First-principles data

When vanadium on the Cu site in copper(II) oxide (space group P4_2/mmc) (substituted fraction x = 1/16) is calculated with DFT-PBEsol, the near-Fermi-level density of states (DOS, window half-width ≈ 0.4 eV) is 0.611 states/eV per atom, the near-EF spin polarization is 5.17 %, the total magnetization of the cell is 1.533 μB and the highest spin magnetic moment among all atomic sites is 1.115 μB.

When BiGa5Sr5 (space group P-6m2) is calculated with DFT-PBEsol, the near-Fermi-level density of states (DOS, window half-width ≈ 0.4 eV) is 0.343 states/eV per atom.

When Bi substituting for Sb in Pd6SiSb2 (space group P31m) (1 in 12) is calculated with DFT-PBEsol, the near-Fermi-level density of states (DOS, window half-width ≈ 0.4 eV) is 0.326 states/eV per atom.

We ran DFT-PBEsol on neutral V_La (site 2 of 2) in Rh9La3B2Ge (space group P-3m1) (simulation box of 30 atoms) and found that its near-Fermi-level density of states (DOS, window half-width ≈ 0.4 eV) is 0.732 states/eV per atom.